[r2SCAN] In2Se4Zn [No. 25]: mass density = 5.18 g/cm³, signed distance to the hull of all other phases (positive above) = 42 meV atom⁻¹, E_coh = 3.05 eV per atom; vs measured: In2Se4Zn (defect chalcopyrite, I-4): density = 5.44 g/cm³
[r2SCAN] BaGe3Rh4 [No. 123]: mass density = 8.42 g/cm³, signed distance to the hull of all other phases (positive above) = 21 meV atom⁻¹, E_coh = 5.10 eV per atom, DOS(E_F) = 0.37 per eV per atom
[r2SCAN+rVV10] GeI2Y2 [No. 156]: mass density = 5.14 g/cm³, E_coh = 4.50 eV per atom
[r2SCAN+rVV10] AsBaCs [No. 129]: mass density = 4.31 g/cm³, signed distance to the hull of all other phases (positive above) = 50 meV atom⁻¹, E_coh = 2.99 eV per atom
[PBE] Au5K [No. 191]: mass density = 12.82 g/cm³, signed distance to the hull of all other phases (positive above) = -66 meV atom⁻¹, E_coh = 2.91 eV per atom, DOS(E_F) = 0.24 per eV per atom
[PBE] CN2Th3 [No. 71]: mass density = 11.31 g/cm³, E_coh = 7.35 eV per atom, DOS(E_F) = 0.41 per eV per atom
[r2SCAN] HNa [No. 194]: mass density = 1.44 g/cm³, signed distance to the hull of all other phases (positive above) = 23 meV atom⁻¹, E_coh = 1.97 eV per atom; vs measured: HNa (Fm-3m): density = 1.36 g/cm³ (298 K), cohesive energy = 91.8 kcal/mol (298 K)
[r2SCAN] BeCa2Ge2O7 [No. 113]: mass density = 3.91 g/cm³, signed distance to the hull of all other phases (positive above) = 0 meV atom⁻¹, E_coh = 5.58 eV per atom